First-principles data

Task: estimate the r2SCAN result for Sc$_{2}$GaP [Cmcm].
Answer: resistivity times mean free path along worst axis 90.7 ×10⁻¹⁶ Ω m²

Task: estimate the r2SCAN result for Y$_{6}$AsP$_{2}$S$_{3}$ [C2/m].
Answer: interband ε2 (3 eV) 5.1 and interband ε2 (5 eV) 7.3

Task: estimate the r2SCAN+rVV10 result for Rb$_{2}$PrSmSe$_{4}$ [P2/m].
Answer: nearest neighbours (Sm–Se) 2.94 Å, nearest neighbours (Pr–Se) 2.99 Å and nearest neighbours (Rb–Se) 3.41 Å

Q: What does r2SCAN+rVV10 give for Cs$_{5}$Sb$_{8}$ [P2$_{1}$/c]?
A: The nearest neighbours (Sb–Sb) is 2.78 Å and the nearest neighbours (Cs–Sb) is 3.69 Å.

Q: What does r2SCAN give for LaNi$_{6}$In$_{6}$ [Immm]?
A: The mean Bader charge (La) is 1.33 e, the mean Bader charge (Ni) is -0.36 e and the mean Bader charge (In) is 0.14 e.

Task: estimate the r2SCAN+rVV10 result for Ba$_{8}$IrAg$_{2}$ [C2/m].
Answer: states at the Fermi level per eV per atom of its element (Ba 5d) 0.68, states at the Fermi level per eV per atom of its element (Ir 5d) 0.11 and states at the Fermi level per eV per atom of its element (Ag 4d) 0.019

Q: What does r2SCAN give for La$_{2}$Ir$_{4}$AuAs$_{3}$ [P$\bar{4}$m2]?
A: The field gradient Vzz (La) is 3.68 ×10²¹ V/m², the field gradient's asymmetry (La) is 0.49, the quadrupole coupling size (La) is 18.3 MHz and the highest NQR line (La) is 3.83 MHz.

Q: What does r2SCAN+rVV10 give for C$_{12}$H$_{10}$Cl$_{2}$N$_{2}$ [P2$_{1}$/c]?
A: The hole mass (along b) is 2.4 m_e, the hole mass (at 3° from the normal to the ab plane) is 6.3 m_e and the hole mass (at 3° from a) is 27 m_e.